When MgO in #160 is calculated with r2SCAN, the density is 2.836 g/cm³, the mean distance to the nearest neighbour is 1.970 Å, the lattice constant a is 3.252 Å, the lattice constant c is 23.19 Å and the mean distance from the Mg site to its 4 nearest neighbours is 1.973 Å. In the lab, MgO (Fm-3m) shows a density of 3.58 g/cm³ (Irtran 5).